First-principles data

Si2ON2 (space group Cmc2_1, #36) by DFT (r2SCAN) -> c44 146 GPa, c66 80.0 GPa